Task: estimate the LDA result for GaInP2 (space group P-4m2).
Answer: volume 22.2 Å³ per atom

Task: estimate the PBE result for Ca2O6SnZr (space group P4/mmm).
Answer: lattice constant a 4.104 Å, lattice constant c 8.140 Å, density 4.676 g/cm³, mean distance to the nearest neighbour 2.201 Å, shortest distance from Sn to its first shell of neighbours 2.011 Å and longest distance from Sn to its first shell of neighbours 2.052 Å

Q: What does MACE-MPA-0 (machine-learned potential) give for BaCaO4Ru (space group I4mm) (remark: without LO-TO splitting)?
A: The highest zone-center phonon frequency is 578 cm⁻¹.

Q: What does r²SCAN give for TiSi3O8 (space group P-6m2) (P-6m2 order with 30% unlike pairs) (remark: doubtful: it includes the strain energy of another functional's geometry)?
A: The formation energy is -3.05 eV per atom.